Crystal; Space group; Case; Theory; Remark; Result
TiCuAu; I4mm, No. 107; -; rev-vdW-DF2; doubtful: it includes the strain energy of another functional's geometry; E_f -0.31 eV/atom
HfZr2C3; P3m1, No. 156; -1.6% (0001) biaxial strain; HSE06 hybrid DFT; -; "a-axis length 3.520 angstrom; c-axis lattice parameter 8.892 angstrom; crystallographic density Dx 6.909 g/cc; average nearest-neighbour interatomic distance 2.173 angstrom; shortest C nearest-neighbour distance 2.168 angstrom; maximum distance from C to its first-shell neighbors 2.202 angstrom"
MgZr2Zn; P4/mmm, No. 123; -; DFT-LDA; -; V/N 18.6 Å^3/atom
YAgGe2S4; P2/m; -; WC; -; calculated band gap 0.42 eV
In3Ga2N5; I-4m2, No. 119; -; GFN1-xTB (tight binding); -; "elastic stiffness c44 46.06 GPa; ν (Hill average) 0.311; hardness (Vickers, empirical estimate) 5.593 GPa; polycrystalline longitudinal elastic wave velocity vl 4.735 km s⁻¹; vt (polycrystal) 2.482 km s⁻¹; Debye temperature derived from elastic moduli 332.9 K"
TaNb3Ru2; Amm2, No. 38; -; HSE06 hybrid DFT; -; V/N 16.3 Å^3/atom
Sc2CuSn; F-43m; -; DFT (PBEsol); -; "density of states N(E) averaged over approximately EF ± 0.2 eV 1.874 states/eV per atom; mean magnitude of the group velocity on the Fermi surface 1.505 10⁵ m/s"
Ge; Cmcm, No. 63; -; GFN1-xTB (tight binding); -; "density of states N(E) averaged over approximately EF ± 0.4 eV 0.092 states/eV per atom; highest Γ-point phonon frequency of the simulation cell 232.6 cm⁻¹"